Computed values

Compound	Symmetry	Theory	Remark	Heat of formation [eV/atom]
K3AgO2	Ibam, orthorhombic	SevenNet-l3i5 (machine-learned potential)	-	-0.94
Y3InO6	R3, rhombohedral	MACE-MPA-0 (machine-learned potential)	-	-3.17
K2PdCl3Br	Amm2, orthorhombic	HSE06	-	-1.51
Sr2Zn2In2Cd3Ga	C2, monoclinic	N12	-	-0.20
TaRhCu4	F-43m, cubic	r2SCAN+SOC	doubtful: it includes the strain energy of another functional's geometry	-0.14
MgCd3S2Te2	Fmm2, orthorhombic	PBEsol	-	-0.63
In2Ga4AlN7	Imm2, orthorhombic	r2SCAN+rVV10	-	-0.64
ordered GaP0.75Sb0.25	I-42m, tetragonal	PBEsol	-	-0.30